{"formula": "near-interface Ge dangling-bond defect in Al2O3/Ge(001) (three Ge neighbors) after substitution of N for the undercoordinated atom", "case": "interface 1 (Al2O3 on the upper Ge(001) face), 0.3 Å into the Ge", "xc": "HISS", "remark": "one site in one model; the defect moves or rebonds away from this site; the same calculation in HSE06 missed its lab check", "+2/0 CTL with respect to the VBM of Ge [eV]": 0.03}
{"formula": "a-InGaZnO4 (cooling rate 3 K/ps)", "case": "H atom (of a hydroxyl; nearest O at 0.984 and 1.74 Å; its O has Zn at 1.99 Å (which has 5 O), Zn at 2.00 Å (4 O), In at 2.24 Å (7 O)) at interstitial H (charge -1; as a hydroxyl; nearest metals Ga at 2.4 Å, Zn at 2.5 Å, Zn at 2.6 Å, In at 2.7 Å and In at 2.8 Å)", "xc": "LAK on r²SCAN geometries", "remark": "such values missed their lab check, which had only other elements; a learned potential made the glass; metals trap two of the electrons, and in HSE06 such forms are almost never as stable as charge +1; includes a lasting rearrangement of the glass", "²H QCC (C_Q) [MHz]": 0.225, "electric-field-gradient (EFG) asymmetry η": 0.03}
{"formula": "graphite(0001)", "case": "one impact of a neutral 48 eV Ar atom, incident along the normal, aimed at a point 0.1 Å from the highest C atom, on a line that passes 0.10 Å from C at the top and 1.36 Å from C at the top, slab at 0 K, depths below the host's highest atom, negative above it", "xc": "r²SCAN molecular dynamics", "remark": "one trajectory, not a mean", "projectile's kinetic energy 39.2 fs into the simulation [eV]": 0.74, "projectile's kinetic energy 75 fs into the simulation [eV]": 2.78, "projectile's kinetic energy 88.9 fs into the simulation [eV]": 4.68, "projectile's kinetic energy 102.8 fs into the simulation [eV]": 5.37, "projectile's kinetic energy 128.6 fs into the simulation [eV]": 5.73, "projectile's kinetic energy 140.9 fs into the simulation [eV]": 5.72}
{"formula": "α-cristobalite SiO2(101) with a single-silanol density of 4.9 nm⁻²", "case": "band of the symmetric C-H stretch of CH2 bonded to C and Si (one mode per cell) at the reacting site after the step O-H* + Si(nPr)Cl3 → O-Si(nPr)Cl2* + HCl, cell area 1.6 nm²", "xc": "GGA-PBEsol", "remark": "such values missed their lab check in r2SCAN+rVV10; the product may have lower forms", "wave number (harmonic) [cm-1]": 2937}
{"formula": "gas-phase dissociative ionization e⁻ + GeMe3Br → GeMe2Br⁺ + CH3 + 2 e⁻", "xc": "CCSD(T)//ωB97X-D3(BJ)", "remark": "not checked against measurements", "thermodynamic energy threshold E_thr at 0 K [eV]": 10.32}
{"formula": "copper atom replacing hafnium in a free-standing 1T-HfS2 monolayer", "xc": "r²SCAN+rVV10", "remark": "such values missed their lab check", "ε(+1/0) − Ev [eV]": 0.08, "Ec − ε(+1/0) [eV]": 1.55, "(+1/0) charge transition level relative to the vacuum level [eV]": -6.63, "ε(0/-1) − Ev [eV]": 0.31, "Ec − ε(0/-1) [eV]": 1.31, "(0/-1) charge transition level relative to the vacuum level [eV]": -6.40}
{"formula": "anatase TiO2 (100) (bulk I41/amd, free-standing slab, 8 cation layers)", "case": "pristine surface", "xc": "PBEsol on r²SCAN+rVV10 geometries", "remark": "not checked against measurements", "surface energy (mean of both faces) [J/m^2]": 0.69, "absolute vacuum-level difference between the two surfaces [eV]": 0.00}
{"formula": "Ruddlesden-Popper Ba3Hf2O7", "case": "(001) film at 0% biaxial strain, space group I4/mmm", "xc": "r²SCAN+rVV10", "remark": "not checked against measurements", "effective number of nearest neighbors around Hf": 6, "greatest distance of any Hf atom from its ideal site [Å]": 0.03, "greatest distance of any O atom from its ideal site [Å]": 0.03}
{"formula": "gaseous CoO(OH)⁺", "case": "cation of: hydroxooxocobalt", "xc": "ωB97M-V//ωB97X-D3(BJ)", "remark": "a ground state's spin is unsure; spin-contaminated", "lowest-energy spin multiplicity": 4}
{"formula": "N_1 on Cu(110)", "xc": "transition-state theory on RPBE with r²SCAN+rVV10's prefactor", "remark": "the same calculation in r2SCAN+rVV10 missed its lab check on barriers", "single-path hopping rate in the most favourable direction at 25 °C [s⁻¹]": 3.8e+07, "single-path hopping rate in the most favourable direction at 100 °C [s⁻¹]": 4.4e+08, "single-path hopping rate in the most favourable direction at 250 °C [s⁻¹]": 7.3e+09, "single-path hopping rate in the most favourable direction at 400 °C [s⁻¹]": 3.4e+10}
{"formula": "Rh(100) surface carrying 13.9 adsorbed oxygen atoms per nm², with no termination before adsorption", "case": "removal of one surface atom as RhO2(g), 1.15 nm² surface cell", "xc": "rev-vdW-DF2//r²SCAN+rVV10", "remark": "not checked against measurements; a rebuilt layer, which a real surface needn't reach; an upper bound; r2SCAN+rVV10's magnetism here may be an artefact", "E_rem, lowest value among the sites found, any ligands sourced from the surface [eV]": 4.39}
{"formula": "HfO2 in the polar orthorhombic Pca2_1 phase", "case": "(111)-oriented film under +3% epitaxial (biaxial) strain, coherent polarization switching through the tetragonal phase", "xc": "HSE06 on r²SCAN+rVV10 geometries", "remark": "not checked against measurements; the tetragonal structure is no minimum here, so the path may pass by others", "polarization reversal barrier [meV per formula unit]": 55.4}
{"formula": "gas-phase reaction GaCpMe2 → GaCpMe + Me", "xc": "ωB97M-V//PBE0-D3(BJ)", "remark": "not checked against measurements", "bond dissociation enthalpy (BDE) at 298 K [kJ/mol]": 306.4, "Gibbs free energy change of the reaction at 298 K and 1 bar [kJ/mol]": 257, "Gibbs free energy change of the reaction at 500 K and 1 bar [kJ/mol]": 223, "Gibbs free energy change of the reaction at 700 K and 1 bar [kJ/mol]": 190}
{"formula": "*SiH2OH → *SiHOH + *H on t-WSi2(112) (tetragonal phase, Si-terminated)", "xc": "RPBE//rev-vdW-DF2", "remark": "not checked against measurements", "ΔE_rxn (species adsorbed separately) [eV]": -0.41}
{"formula": "MnP-type NiSi", "sg": "Pnma", "xc": "r²SCAN with spin–orbit coupling", "remark": "not checked against measurements", "areal ballistic conductance for transport normal to the (111) plane [×10¹⁵ S/m²]": 0.609, "direction-averaged specific Sharvin conductance [×10¹⁵ S/m²]": 0.595}
{"formula": "one iron atom on a free-standing graphene sheet with a 21.8° tilt boundary of 5- and 7-membered carbon rings", "case": "at the transition state for crossing the sheet", "xc": "r²SCAN+rVV10", "distance from the sheet's mid-plane [Å]": 0.19, "Bader partial charge of iron [e]": 0.94, "Hirshfeld magnetic moment of Fe [Bohr magnetons]": 2.17, "total spin magnetic moment [Bohr magnetons]": 2.04, "shortest Fe–C distance d_min [Å]": 1.70, "E_def(sheet) [eV]": 6.00}
{"formula": "orthorhombic Lu2Ni2Al intermetallic", "sg": "No. 71", "case": "r²SCAN geometry, a < b < c setting", "xc": "r²SCAN + Boltzmann transport with a constant relaxation time", "remark": "this method missed its lab check on Hall coefficients for a constant mean free path; so anisotropic that a polycrystal's value can lie far from the mean", "ordinary Hall effect (OHE) coefficient in a weak a-axis magnetic field at 295 K (negative for electrons) [×10⁻¹⁰ m³/C]": -3.15, "ordinary Hall coefficient for B ∥ b and ωcτ ≪ 1 at 295 K (RH < 0 for electrons) [×10⁻¹⁰ m³/C]": 2.63, "ordinary Hall coefficient R0 in the low-field limit (T = 295 K, H ∥ c, negative for electrons) [×10⁻¹⁰ m³/C]": 2.28, "ordinary Hall effect (OHE) coefficient averaged over orientations at 295 K (weak field, negative for electrons) [×10⁻¹⁰ m³/C]": 0.587}
{"formula": "amorphous indium gallium zinc oxide with an atomic ratio of In:Ga:Zn = 1:4:1", "case": "O atom (bonded to 2 In and 2 Ga at 1.89 to 2.21 Å), undefected host, quenched structure no. 2", "xc": "LAK on r²SCAN geometries", "remark": "such values missed their lab check; a learned potential made the glass", "¹⁷O quadrupolar coupling constant C_Q [MHz]": 1.85}
{"formula": "amorphous indium gallium zinc oxide with an atomic ratio of In:Ga:Zn = 1:1:2", "case": "Zn atom (neighbours O at 1.94, 1.97, 1.99 and 2.08 Å; nearest metal Ga at 2.77 Å; 3.69 Å from the defect) at an O vacancy (charge +1; the missing O was bonded to 2 In and 1 Ga; nearest metals Ga at 1.8 Å, In at 2.2 Å, In at 2.2 Å, Ga at 3.3 Å and Ga at 3.5 Å)", "xc": "HSE06 on r²SCAN geometries", "remark": "a learned potential made the glass; it may ionize in a larger cell; this form is never the stable one in HSE06", "local s spin magnetization inside the PAW sphere [electrons]": 0.005, "α minus β p-electron population in the atom's PAW sphere [electrons]": 0.001, "local d spin magnetization in the PAW sphere [electrons]": 0.001}
{"formula": "dissociation step SiH2SiH2(a) → 2 SiH2(a) on PtSi(011) with an outermost Si layer (cell edges b < a < c)", "xc": "rev-vdW-DF2", "remark": "this method missed its lab check", "transition-state energy relative to the adsorbed reactant [eV]": 1.03}
{"formula": "Al(dmap)Cl adsorbed on Al-terminated θ-CuAl2(001)", "case": "dmap: 1-dimethylamino-2-propoxide", "xc": "rev-vdW-DF2", "remark": "this method missed its lab check", "formation energy (against Al(s), CH4(g), H2O(g), NH3(g), HCl(g) and H2(g)) [eV]": 0.36}
{"formula": "alpha-W", "case": "Si-vacancy complex (V_W–Si_W), most stable configuration on the diffusion path", "xc": "RPBE", "remark": "the same calculation in PBEsol missed its lab check", "trace of the relaxation volume tensor [Å³]": -8.4}
{"formula": "the aqueous cleavage of the Si-O bond of Si(OSiH3)2F-OSiH3 (a cluster model of SiO2) by F⁻", "case": "3 further explicit waters, etchant at 1 mol/L, an alternative to the lowest path found, associative path", "xc": "ωB97M-V/C-PCM//B3LYP-D4", "remark": "this method missed its lab check", "Δ‡G at 25 °C (greatest increase from the reactants or any preceding local minimum) [kJ/mol]": 80.7}
{"formula": "the reaction Mo(NH)F5* → MoF5* + NH* on Mo/N-terminated β-Mo2N(001)", "xc": "rev-vdW-DF2", "breaking Mo-N bond distance at the TS [Å]": 2.21, "ν‡ (magnitude of the imaginary frequency, fixed slab) [cm-1]": 68, "net atomic Bader charges summed over the adsorbate in the transition state [e]": -2.01, "zero-point energy contribution to the forward activation barrier [eV]": -0.03}